DFT results

HISS run on SnB₂TiSe₆ (space group R-3) finished: mean electron mass = 0.41 m_e
TM run on AlSH (space group P-6m2) finished: density of states within about 0.2 eV of the Fermi level = 0.145 states/eV per atom
optPBE-vdW run on NaCaSCl (space group R3m) (remark: doubtful) finished: hole mass (harmonic mean over directions) = 1.362 m_e
DFT (LDA) run on YMg₂Sr (space group Fm-3m) finished: elastic constant C44 = 29.77 GPa, Poisson's ratio (Hill average) = 0.281, longitudinal speed of sound in a polycrystal = 4.145 km/s, transverse speed of sound in a polycrystal = 2.288 km/s, elastic Debye temperature = 246.7 K
AM05 run on Y2PdNiAl4 (space group Amm2) (remark: doubtful: it includes the strain energy of another functional's geometry) finished: energy of formation = -0.71 eV/atom
DFT-HSE06 run on ZnAuNiY (space group R3m) finished: calculated band gap = 0.00 eV
DFT-r2SCAN run on CdAlLa₂ (space group P4/mmm), fixed La₂InCd cell finished: lowest optical phonon at the zone centre (negative if imaginary) = 70.97 cm⁻¹
DFT-PBEsol run on YScGe2O7 (space group C2) finished: energy of formation = -2.64 eV/atom
OFR2 run on Y₃Ca (space group P4/mmm) finished: volume = 34.0 Å³/atom
SevenNet-l3i5 (machine-learned potential) run on BaZn2MgSi2O8 (space group P-3) finished: lowest optical phonon at the zone centre (negative if imaginary) = 102.8 cm⁻¹
DFT (LDA) run on CuIr₃Sr₂ (space group R-3m) finished: density of states within about 0.2 eV of the Fermi level = 1.014 states/eV per atom
M08-SO run on GaBr (space group C2/m) finished: calculated band gap = 2.70 eV
DFT (LDA) run on ZrTiSi2 (space group Amm2) finished: density of states within about 0.2 eV of the Fermi level = 0.342 states/eV per atom, mean Fermi velocity = 3.701 10⁵ m/s
r²SCAN+D3(BJ)-ATM run on orthorhombic copper cadmium germanium sulfide finished: calculated band gap = 0.86 eV; vs observed: band gap 2.05 eV (orthorhombic)
DFT-PBEsol run on Ga₃CuSb₂Se₂ (space group P-4m2), fixed CuGa₃As₂Se₂ cell finished: lowest optical phonon at the zone centre (negative if imaginary) = 11.74 cm⁻¹
DFT-PBEsol run on In₂CuAgNi₂ (space group P3m1), (11-20) plane strained biaxially by -2% (remark: doubtful) finished: energy relative to the unstrained cell = 7.412 meV/atom
SevenNet-l3i5 (machine-learned potential) run on RbO₂Cl (space group Cmcm) (remark: doubtful: it relaxed to a cell whose proportions differ from the given one's by over 8%) finished: energy of formation = -0.71 eV/atom
DFT-HSE06 run on PdP₂ (palladium diphosphide) (space group C2/c), fixed NiP₂ cell finished: calculated band gap = 0.97 eV; vs observed: unstrained PdP2 (C2/c): band gap 0.65 eV
DFT-HSE06 run on Zn3Sn3Sb4P2 (space group Cm) (remark: doubtful: it includes the strain energy of another functional's geometry) finished: energy of formation = -0.10 eV/atom
DFT-PBEsol run on Al₃CdLa₃Ge₂ (space group P-62m) finished: bulk modulus = 72 GPa
DFT-r2SCAN run on TiSi₅C₆ (space group R3) finished: volume = 10.8 Å³/atom
r²SCAN+D3(BJ)-ATM run on SnZrBr₈ (space group P2) finished: lowest optical phonon at the zone centre (negative if imaginary) = 30.33 cm⁻¹, mean electronic relative permittivity = 3.934, long-wavelength refractive index (mean over directions) = 1.983
LDA (VWN) run on LaCu2Ga3 (space group P6/mmm) finished: calculated band gap = 0.00 eV
DFT-HSE06 run on Pt4InGa3Ge4 (space group P-43m) finished: density of states within about 0.4 eV of the Fermi level = 0.262 states/eV per atom